| Formula | System | Functional | Remark | Result |
|---|---|---|---|---|
| ClF3 adsorbed on bare Co(0001) | coverage 1.19 per nm², reacted: split into Cl (on Co) and 3 × F (on Co), 3 Cl-F bonds opened | r2SCAN+rVV10 | this method missed its lab check | reactive adsorption energy relative to the gas-phase molecule (negative = exothermic) -11.23 eV |
| surface-hydroxylated (0001) α-Al2O3 (areal density of bridging OH = 15.3 nm⁻²) | Mo atom (in F4Mo; bonded to 4 F, and to 3 O of the surface) of the adsorbed product of the step O-H* + O-MoF5* → (O)2MoF4* + HF (earlier: MoF6 binds at O-H and loses F as HF), 0.73 nm⁻² coverage | r2SCAN on r2SCAN+rVV10 geometries | the product may have lower forms | Q_Bader of Mo (ground state) 3.01 e |
| hydroxylated (001) surface of anatase TiO2 with 4.7 terminal OH groups per nm² | C atom (in C9H21O6Ti; bonded to 3 H and C; one of 6 alike) of the adsorbed product of the step O-Ti(OiPr)3* + O3 → O-Ti(OiPr)2(OCMe2-OOOH)* (earlier: Ti(OiPr)4 binds at O-H and loses OiPr as iPrOH), 0.78 nm⁻² coverage | r2SCAN+rVV10 | the real surface's full reconstruction is left out; the product may have lower forms | d(C–H) 1.09 Å; C–C bond length 1.52 Å; vertical distance above the highest heavy atom of the adsorbate-free surface 4.4 Å |
| short-circuited MIM structure (insulator: wurtzite GaN(0001), electrodes: MoSi2(110)) | 8 cation planes thick, tetragonal MoSi2 strained to fit the film, single domain, at the interface that the polarization points away from | r2SCAN+rVV10 | not checked against measurements; the electrode is strained by up to 5.8%; an electrode reconstructed; an interface reacted | d_int (last cation plane of the film to first plane of the electrode) 2.77 Å; intralayer buckling of the electrode's 1st layer 1.37 Å; net Bader charge on the half of the electrode adjacent to the interface 5.46 e/nm²; average Bader charge of the film's outermost N atoms -1.70 e; Δz_max of the film's N beyond its outermost cations 0.81 Å |